Computed values

[r2SCAN] triclinic SrBaB2S5 in P1: enthalpy of formation = -1.4 eV per atom
[r2SCAN] tetragonal molybdenum disilicide (MoSi2) in P4/mmm: enthalpy of formation = 0.0 eV per atom [observed: MoSi2 (I4/mmm): formation enthalpy -31.48 kcal/mol, or -0.455 eV/atom (298 K)]
[PBEsol] cubic Co4RhNb in F-43m: enthalpy of formation = -0.2 eV per atom
[rVV10] trigonal AlHgSI in P3m1: enthalpy of formation = -0.8 eV per atom
[MS-PBEl] LiYSn2 in I4/mmm (remark: doubtful: it includes the strain energy of another functional's geometry): enthalpy of formation = -0.6 eV per atom
[PBEsol] Y2CoPtC in P4/mmm: enthalpy of formation = -0.7 eV per atom
[rSCAN] trigonal CuPdSb2 in P-3m1 (remark: doubtful: it includes the strain energy of another functional's geometry): enthalpy of formation = -0.2 eV per atom
[r2SCAN] tetragonal AgRuLu2C in P4/mmm: enthalpy of formation = -0.5 eV per atom
[RPA@PBEsol] tetragonal diiron phosphide (Fe2P) in I4/mcm (remark: doubtful: it includes the strain energy of another functional's geometry): enthalpy of formation = -0.2 eV per atom [observed: Fe2P (P-62m): formation enthalpy -39 kcal/mol, or -0.564 eV/atom (298 K)]
[r²SCAN+D4] monoclinic ordered Zn0.5Cd0.25Hg0.25S0.75Se0.25 in Pm: enthalpy of formation = -0.7 eV per atom
[MACE-MPA-0 (machine-learned potential)] orthorhombic Nb3HfCN2 in Imm2: enthalpy of formation = -1.0 eV per atom
[GAM] monoclinic yttrium(III) selenide (Y2Se3) in C2/c (remark: doubtful: it includes the strain energy of another functional's geometry): enthalpy of formation = -1.4 eV per atom
[r2SCAN] tetragonal PbHf4GeAs6 in I-42m: enthalpy of formation = -0.6 eV per atom
[r2SCAN] hexagonal Mg2Pd4YCa in P-6m2: enthalpy of formation = -0.7 eV per atom
[GAM] hexagonal PdSrAs in P6_3/mmc: enthalpy of formation = -0.6 eV per atom
[r²SCAN+rVV10] rhombohedral ordered Sn0.1875Si0.3125Ge0.5 in R3m (remark: doubtful: it includes the strain energy of another functional's geometry): enthalpy of formation = 0.1 eV per atom